Computed values

With r²SCAN+rVV10, we obtain for single-layer α-In2Se3 (tetrahedral In down) supported on PdTe2 a unrelaxed work of separation of 0.292 J/m², a spacing of 3.102 Å, a work function of the contact of 4.783 eV and a change of vacuum level on adding the sheet of 1.219 eV.